{"formula": "ordered Cd0.2Zn0.8O", "sg": "I-4m2, no. 119", "case": "cadmium-on-zinc antisite, reduced coordinates (0, 0, 0.39), position 4e", "xc": "DD-RSH-CAM", "remark": "further charges may be stable", "transition level above valence band (+2/0) [eV]": 0.01, "transition level below conduction band (+2/0) [eV]": 2.90}
{"formula": "zinc-blende boron nitride", "case": "boron-on-nitrogen antisite", "xc": "r²SCAN with HSE06 band edges", "transition level above valence band (+2/+1) [eV]": 0.54, "transition level below conduction band (+2/+1) [eV]": 5.26, "transition level above valence band (+1/0) [eV]": 1.60, "transition level below conduction band (+1/0) [eV]": 4.20, "transition level above valence band (-1/-2) [eV]": 4.06, "transition level below conduction band (-1/-2) [eV]": 1.74}
{"formula": "Y2MoO3(SeO3)3", "sg": "P-1", "case": "Y vacancy, site 2i at 0.27 0.36 0.49", "xc": "HSE", "transition level above valence band (-1/-3) [eV]": 1.97, "transition level below conduction band (-1/-3) [eV]": 2.21}
{"formula": "SnB4O7 (tin(II) tetraborate)", "sg": "Pmn21, no. 31", "case": "nitrogen atom occupying an oxygen lattice site, on the 4b lattice site at 0.22, 0.87, 0.27", "xc": "r²SCAN with HSE06 band edges", "remark": "further charges may be stable", "transition level above valence band (0/-1) [eV]": 1.13, "transition level below conduction band (0/-1) [eV]": 3.66}
{"formula": "ferroelectric LiNbO3", "sg": "R3c", "case": "Co on Nb's site", "xc": "r²SCAN with HSE06 band edges", "remark": "further charges may be stable", "transition level above valence band (0/-1) [eV]": 1.83, "transition level below conduction band (0/-1) [eV]": 3.20, "transition level above valence band (-1/-2) [eV]": 2.23, "transition level below conduction band (-1/-2) [eV]": 2.81, "transition level above valence band (-2/-3) [eV]": 3.03, "transition level below conduction band (-2/-3) [eV]": 2.00}
{"formula": "SnNb2O6", "sg": "C2/c", "case": "In on Sn's site", "xc": "r²SCAN with HSE06 band edges", "transition level above valence band (+1/0) [eV]": 0.99, "transition level below conduction band (+1/0) [eV]": 1.51, "transition level above valence band (0/-1) [eV]": 1.34, "transition level below conduction band (0/-1) [eV]": 1.16}
{"formula": "Ag2CdSnSe2S2", "sg": "Fmm2, no. 42", "case": "aluminum atom occupying a tin lattice site", "xc": "r²SCAN+rVV10 with HSE06 band edges", "transition level above valence band (0/-1) [eV]": 0.05, "transition level below conduction band (0/-1) [eV]": 0.86}
{"formula": "Ag2In2TeSe3", "sg": "C2", "case": "Te vacancy", "xc": "DD-RSH-CAM", "remark": "further charges may be stable", "transition level above valence band (+2/0) [eV]": 0.40, "transition level below conduction band (+2/0) [eV]": 0.86}
{"formula": "SrSb2F12", "sg": "P-1, no. 2", "case": "chromium atom occupying an antimony lattice site", "xc": "r²SCAN+rVV10 with HSE06 band edges", "transition level above valence band (+1/0) [eV]": 2.07, "transition level below conduction band (+1/0) [eV]": 5.17, "transition level above valence band (0/-1) [eV]": 4.05, "transition level below conduction band (0/-1) [eV]": 3.19, "transition level above valence band (-1/-2) [eV]": 6.62, "transition level below conduction band (-1/-2) [eV]": 0.62}
{"formula": "Bi12GeO20", "sg": "I23", "case": "Bi vacancy", "xc": "HSE", "remark": "further charges may be stable", "transition level above valence band (+2/+1) [eV]": 0.67, "transition level below conduction band (+2/+1) [eV]": 2.95, "transition level above valence band (+1/-3) [eV]": 1.31, "transition level below conduction band (+1/-3) [eV]": 2.31}
{"formula": "InGeS3", "sg": "P-31m", "case": "N on S's site", "xc": "HSE", "transition level above valence band (+1/0) [eV]": 0.76, "transition level below conduction band (+1/0) [eV]": 1.15, "transition level above valence band (0/-1) [eV]": 0.95, "transition level below conduction band (0/-1) [eV]": 0.96}
{"formula": "baddeleyite-type hafnium dioxide", "case": "sulfur atom occupying an oxygen lattice site paired with a tantalum atom occupying a hafnium lattice site", "xc": "r²SCAN", "remark": "some electrons of S_O–Ta_Hf(-2) may be the host's own; a level of S_O–Ta_Hf may be missing", "transition level above valence band (-1/-2) [eV]": 4.74}
{"formula": "Hf2TeS6", "sg": "C2/m, no. 12", "case": "nickel atom occupying a hafnium lattice site", "xc": "DD-RSH-CAM", "remark": "further charges may be stable", "transition level above valence band (-1/-2) [eV]": 0.05, "transition level below conduction band (-1/-2) [eV]": 1.80}
{"formula": "spinel magnesium scandium selenide", "sg": "Fd-3m, no. 227", "case": "scandium self-interstitial", "xc": "HSE", "remark": "further charges may be stable", "transition level above valence band (+3/+2) [eV]": 1.41, "transition level below conduction band (+3/+2) [eV]": 0.62, "transition level above valence band (+2/+1) [eV]": 1.97, "transition level below conduction band (+2/+1) [eV]": 0.07}
{"formula": "Mg4TeSe2S", "sg": "P-4m2, no. 115", "case": "sulfur vacancy defect", "xc": "DD-RSH-CAM", "remark": "further charges may be stable", "transition level above valence band (+2/0) [eV]": 1.80, "transition level below conduction band (+2/0) [eV]": 1.84, "transition level above valence band (0/-1) [eV]": 3.45, "transition level below conduction band (0/-1) [eV]": 0.19}
{"formula": "rutile stannic oxide", "case": "aluminum atom occupying a tin lattice site paired with an antimony atom occupying a tin lattice site", "xc": "r²SCAN", "transition level above valence band (+1/0) [eV]": -0.12}
{"formula": "Ta2RuPtSn2", "sg": "I-42d, no. 122", "case": "tin vacancy defect", "xc": "HSE", "transition level above valence band (+2/+1) [eV]": 0.46, "transition level below conduction band (+2/+1) [eV]": 0.99, "transition level above valence band (+1/0) [eV]": 0.62, "transition level below conduction band (+1/0) [eV]": 0.83, "transition level above valence band (0/-1) [eV]": 0.83, "transition level below conduction band (0/-1) [eV]": 0.61}
{"formula": "Lu2WO6", "sg": "P212121, no. 19", "case": "oxygen vacancy defect, site at 0.09 0.84 0.03, multiplicity 4, Wyckoff letter a", "xc": "HSE", "remark": "further charges may be stable", "transition level above valence band (+2/0) [eV]": 3.90, "transition level below conduction band (+2/0) [eV]": 1.06, "transition level above valence band (0/-1) [eV]": 4.58, "transition level below conduction band (0/-1) [eV]": 0.38}
{"formula": "ZnSb2O4", "sg": "P42/mbc", "case": "Sb on Zn's site", "xc": "DD-RSH-CAM", "transition level above valence band (+3/+1) [eV]": 2.70, "transition level below conduction band (+3/+1) [eV]": 1.65, "transition level above valence band (+1/-1) [eV]": 3.87, "transition level below conduction band (+1/-1) [eV]": 0.48}
{"formula": "bixbyite indium sesquioxide", "case": "magnesium atom occupying an indium lattice site paired with a silicon atom occupying an indium lattice site", "xc": "PBE0", "remark": "the host may rearrange around Mg_In–Si_In(+2)", "transition level above valence band (+2/+1) [eV]": 0.89}
{"formula": "ordered Hf0.5Zr0.5O2", "sg": "Pc, no. 7", "case": "aluminum atom occupying a hafnium lattice site paired with a fluorine atom occupying an oxygen lattice site, chemically ordered alloy", "xc": "PBE0", "transition level above valence band (+1/0) [eV]": 1.06, "transition level above valence band (0/-1) [eV]": 5.81, "transition level above valence band (-1/-2) [eV]": 5.83}
{"formula": "tilasite (CaMg(AsO4)F)", "case": "magnesium vacancy defect", "xc": "DD-RSH-CAM", "transition level above valence band (+3/+2) [eV]": 1.94, "transition level below conduction band (+3/+2) [eV]": 6.90, "transition level above valence band (+2/-2) [eV]": 3.42, "transition level below conduction band (+2/-2) [eV]": 5.41}
{"formula": "KCuZrS3", "sg": "Cmcm", "case": "N on S's site, site 8f at 0 0.38 0.55", "xc": "DD-RSH-CAM", "remark": "further charges may be stable", "transition level above valence band (+1/-1) [eV]": 0.39, "transition level below conduction band (+1/-1) [eV]": 1.51}
{"formula": "cubic scandium(III) oxide", "case": "magnesium atom occupying a scandium lattice site paired with a magnesium atom occupying a scandium lattice site", "xc": "r²SCAN", "transition level above valence band (0/-2) [eV]": 0.53}
{"formula": "CuZnGaSe3", "sg": "Cm, no. 8", "case": "aluminum atom occupying a zinc lattice site", "xc": "r²SCAN with HSE06 band edges", "transition level above valence band (+1/0) [eV]": 1.18, "transition level below conduction band (+1/0) [eV]": 0.01}
{"formula": "K3(SeO4)F", "sg": "I4/mcm, no. 140", "case": "interstitial hydrogen atom", "xc": "HSE", "transition level above valence band (+1/-1) [eV]": 3.89, "transition level below conduction band (+1/-1) [eV]": 2.32}
{"formula": "zircon-type hafnium orthosilicate", "case": "aluminum atom occupying a silicon lattice site paired with an oxygen vacancy defect", "xc": "r²SCAN", "transition level above valence band (+2/+1) [eV]": -0.31, "transition level above valence band (+1/0) [eV]": 3.00, "transition level above valence band (0/-1) [eV]": 3.36, "transition level above valence band (-1/-2) [eV]": 5.97, "transition level above valence band (-2/-3) [eV]": 6.07}
{"formula": "Ba2VN3", "sg": "Cmce", "case": "La on Ba's site, site 8f at 0 0.14 0.58", "xc": "r²SCAN with HSE06 band edges", "remark": "further charges may be stable", "transition level above valence band (+1/0) [eV]": 2.38, "transition level below conduction band (+1/0) [eV]": 0.02}
{"formula": "Mg3Si6P8", "sg": "P4332, no. 212", "case": "oxygen atom occupying a phosphorus lattice site, reduced coordinates (0.11, 0.14, 0.38), position 24e", "xc": "HSE", "transition level above valence band (+1/-1) [eV]": 1.88, "transition level below conduction band (+1/-1) [eV]": 0.81}
{"formula": "AgGeSiP3", "sg": "Cm", "case": "Al on Si's site", "xc": "HSE", "transition level above valence band (0/-1) [eV]": 0.04, "transition level below conduction band (0/-1) [eV]": 0.27}
{"formula": "ordered Ga0.2Al0.8Sb", "sg": "Imm2, no. 44", "case": "silicon atom occupying a gallium lattice site", "xc": "r²SCAN+rVV10 with HSE06 band edges", "transition level above valence band (+1/-1) [eV]": 1.38, "transition level below conduction band (+1/-1) [eV]": 0.22}
{"formula": "scheelite-type potassium metaperiodate", "case": "potassium self-interstitial", "xc": "DD-RSH-CAM", "remark": "further charges may be stable", "transition level above valence band (+1/0) [eV]": 5.98, "transition level below conduction band (+1/0) [eV]": 1.52}